Computed values

Q: What does r2SCAN+rVV10 give for C18H12N6NiS4 in P-1?
A: The field gradient Vzz (Ni) is -16.0 ×10²¹ V/m², the field gradient's asymmetry (Ni) is 0.59, the quadrupole coupling size (Ni) is 62.8 MHz and the highest NQR line (Ni) is 33.2 MHz.

Task: estimate the r2SCAN meta-GGA result for CaScPt2Ga2 in #164.
Answer: volume 19.3 Å³/atom